DFT results

When monoclinic Bi2Ge2S5 [Pc] is calculated with r2SCAN+rVV10, the calculated bandgap energy is 1.7 eV.